Simulation summary

Formula	System	Functional	Remark	Quadrupole coupling C_Q of ¹⁷O [MHz]	Field-gradient asymmetry η
amorphous oxide with a metal composition of In:Ga:Zn = 3:1:2	O atom (bonded to 1 In, 1 Ga and 1 Zn at 1.81 to 2.14 Å), quenched sample no. 3, free of defects	r2SCAN	such values missed their lab check; a learned potential made the glass	4.99	0.60